{"formula": "bare GaSb(110) with adsorbed ethanol", "case": "coverage 0.63 × 10¹⁴ cm⁻², molecular state", "xc": "r²SCAN+rVV10", "shortest bond from adsorbate O to surface Ga [Å]": 2.11, "largest change in C-O bond length on adsorption [Å]": 0.027, "largest change in O-H bond length on adsorption [Å]": 0.016}